DFT results

| compound | symmetry | case | method | remark | result |
|---|---|---|---|---|---|
| C18H10Cl2 | P-1 | - | DFT (LDA) | - | calculated smallest direct gap 1.134 eV |
| AlGa3NSb3 | R3m, #160 | on the lattice of Ga3AlNAs3 | DFT (r2SCAN) | - | density of electronic states g(E) within roughly 0.2 eV on either side of the Fermi level 0.119 states/eV per atom |
| BeMg2SSe2 | Imm2 | - | hybrid DFT (HSE06) | - | calculated smallest direct gap 3.770 eV |
| Bi2O2Te | I4/mmm | +1% uniaxial strain along [110] | DFT (PBEsol) | - | density of electronic states g(E) within roughly 0.2 eV on either side of the Fermi level 0.058 states/eV per atom; energy relative to the unstrained structure 0.763 meV atom⁻¹; tension-positive uniaxial stress 1.355 GPa |
| Mn8Ge | I4/mmm, #139 | +1.6% biaxial strain in the (001) plane | HSEsol | - | calculated band gap 0.00 eV |
| Y5SeP4 | R-3m | on the lattice of Sc5SeP4 | hybrid DFT (HSE06) | - | calculated band gap 0.00 eV |
| Ga2Mn2Se5 | P-3m1, #164 | - | DFT (LDA) | not the ground state | single-crystal elastic constant C33 63.43 GPa; single-crystal elastic constant C44 13.86 GPa; largest local magnetic moment (spin contribution) 3.600 Bohr magnetons; magnetocrystalline anisotropy per atom (positive favours an easy axis over an easy plane) 0.052 meV atom⁻¹; K_MCA (> 0 for an easy axis) 0.403 MJ/m³; mL (most magnetic element) 0.030 Bohr magnetons |
| Sc4SiGeTe2 | P2/m, #10 | - | optB88-vdW | - | density of electronic states g(E) within roughly 0.2 eV on either side of the Fermi level 0.179 states/eV per atom |